Formula & Symmetry & System & Theory & Remark & Result \\
\hline
MoZn15 & P-6m2 & - & r²SCAN+rVV10 & - & magnetic moment 0.00 μB/atom \\
Ca24CuMg7O32 & Fmmm & (101) surface & r²SCAN & - & surface energy 0.74 J/m2 \\
CsTiTa2W8Si22N44 & Pm & - & r²SCAN & - & formation energy -1.14 eV/atom \\
MoBTe3 & P-3m1 & - & HSE & - & calculated least direct gap 1.42 eV; calculated band gap with spin-orbit coupling 1.17 eV \\
Ca5V3O13 & P-6 & - & r²SCAN & - & volume 14.0 Å³/atom \\
CuMoSBr & P63/m & - & r²SCAN & - & volume 23.8 Å³/atom \\
Ge5As2Te8 & P-3m1 & - & HSE & - & calculated least direct gap 0.34 eV; calculated band gap with spin-orbit coupling 0.10 eV \\
Li7BiS2 & Pnma & - & r²SCAN+rVV10 & - & shear modulus 30 GPa; Young's modulus 70 GPa \\
YGeS & P4/nmm & - & r²SCAN+rVV10 & - & shear modulus 57 GPa; Young's modulus 141 GPa \\
GdBi10CrGe12Te36 & C2 & - & HSE & - & calculated band gap 0.93 eV \\
Mo4Cr4Tc4Si23 & P1 & - & r²SCAN & - & density 6.05 g/cm³; energy above competing phases 45 meV/atom; cohesive energy 5.21 eV/atom \\
Cu6PtO8(100) & P-1 & - & r²SCAN & may be polar & surface energy 1.23 J/m2 \\